MgO, complex of a substitutional Li impurity at the Mg site and a substitutional Ga impurity at the Mg site, charge -1, spin 1/2, about C2v symmetry, nucleus: Mg with 6 O at 2.07 to 2.14 Å, 4.09 Å from the atom with the most spin, mean of 2 alike by PBEsol on HSE06 geometries (remark: this charge is never the stable one) → ²⁵Mg nuclear quadrupole coupling constant -0.87 MHz, Voronoi atomic spin population ρ 0.010 electrons